First-principles data

Calculations on gaseous TiCpMe (name: (cyclopentadienyl)(methyl)titanium) with CCSD(T)//ωB97X-D3(BJ) (remark: not checked against measurements; a ground state's spin is unsure; more diffuse functions might bind the anion more) yield an adiabatic electron affinity of 0.25 eV and a first VDE of the corresponding monoanion of 0.24 eV. Calculations on gaseous GeCl(NEt2) (name: chloro(diethylamido)germanium) with ωB97M-V//ωB97X-D3(BJ) (remark: not checked against measurements) yield an adiabatic electron affinity of 0.54 eV. Calculations on gaseous RuBr4 (name: ruthenium tetrabromide) with CCSD(T)//ωB97X-D3(BJ) (remark: not checked against measurements; a ground state's spin is unsure) yield an adiabatic electron affinity of 3.96 eV and a first VDE of the corresponding monoanion of 4.43 eV. With PBE0-D3(BJ)//ωB97X-D3(BJ), we obtain for gaseous CHFCl2 (name: dichlorofluoromethane) (remark: not checked against measurements) an adiabatic EA (anion relaxes to weakly associated fragments) of 0.77 eV.